We ran r²SCAN on VPS3 (C2/m) and found that its theoretical band gap is 1.66 eV.
We ran an optimally tuned hybrid with spin-orbit coupling on Ba3Hf2SnO9 (P-3m1) and found that its theoretical band gap is 6.58 eV.
We ran r²SCAN on LiTlCoS2 (I-4m2) and found that its theoretical band gap is 0.93 eV.
When Rb2ZnSiS4 (C2) is calculated with HSE06, the theoretical band gap is 4.27 eV.
When CuScTe2 (P3m1) is calculated with HSE06, the theoretical band gap is 0.88 eV.
We ran HSE06 on Ba3In2S5I2 (I4/mmm) and found that its theoretical band gap is 0.06 eV.
We ran HSE06 on LiCaAlN2 (P21/c) and found that its theoretical band gap is 4.01 eV.
We ran HSE06 on CsCdAuO2 (Cmme) and found that its theoretical band gap is 2.47 eV.
We ran rev-vdW-DF2 on PdIF (Pca21) and found that its theoretical band gap is 0.17 eV.
We ran HSE06 on KZnAs (P213) and found that its theoretical band gap is 1.48 eV.
We ran HSE06 on Hg2ZrOF6 (Fd-3m) and found that its theoretical band gap is 3.16 eV.
We ran r2SCAN+rVV10 on Rb2OsF6 (P-3m1) and found that its theoretical band gap is 0.75 eV.